formula, case, method, remark, thermodynamic threshold energy at 0 K [eV]
gas-phase dissociative electron attachment e⁻ + HfCpF → HfCp⁻ + F, -, CCSD(T)//ωB97X-D3(BJ), not checked against measurements; spin-contaminated, 6.40
the gas-phase dissociative electron attachment e⁻ + CFClBrI → CFClBr + I⁻, -, ωB97M-V//ωB97X-D3(BJ), not checked against measurements, -1.11
gas-phase DEA channel Fe(CO) + e⁻ → Fe⁻ + CO, -, B2GP-PLYP-D3(BJ)//ωB97X-D3(BJ), not checked against measurements; a ground state's spin is unsure; the neutral has a lower form, 0.25
the gas-phase dissociative electron attachment e⁻ + OEt → MeCHO + H⁻, parent molecule: ethoxyl radical, ωB97M-V//ωB97X-D3(BJ), not checked against measurements; a structure keeps a stray imaginary mode, -0.04
gas-phase dissociative electron attachment e⁻ + CoMe → Co⁻ + CH3, -, PBE0-D3(BJ)//ωB97X-D3(BJ), not checked against measurements, 1.48
polar dissociation of an isolated MoCl3I molecule to MoCl3⁺ and I⁻ by electron impact, -, CCSD(T)//ωB97X-D3(BJ), not checked against measurements; some of this molecule's thresholds have a large triples correction, 8.12
gas-phase dissociative ionization e⁻ + Te(vinyl) → Te + C2H3⁺ + 2 e⁻, -, CCSD(T)//ωB97X-D3(BJ), not checked against measurements, 11.21
gas-phase dissociative electron attachment e⁻ + WOCl4(PMe3) → WOCl3(PMe3) + Cl⁻, -, B2GP-PLYP-D3(BJ)//ωB97X-D3(BJ), not checked against measurements, -1.12
"reaction RuH4(g) + e⁻ → RuH3⁺(g, rearranged) + H⁻(g) + e⁻", -, r2SCAN-D4//ωB97X-D3(BJ), not checked against measurements, 10.18
the gas-phase dissociative ionization e⁻ + SF4Br → SF4 + Br⁺ + 2 e⁻, -, PBE0-D3(BJ)//ωB97X-D3(BJ), "not checked against measurements; a species has a lower, rearranged form; the neutral has a lower form", 11.23
production of OH⁻ plus AsO by dissociative attachment of a free electron to vapor-phase AsO(OH), -, B2GP-PLYP-D3(BJ)//ωB97X-D3(BJ), not checked against measurements, 2.15
gas-phase dissociative ionization e⁻ + HfBr(NMe2)3 → Hf(NMe2)3 + Br⁺ + 2 e⁻, -, ωB97M-V//ωB97X-D3(BJ), not checked against measurements, 16.72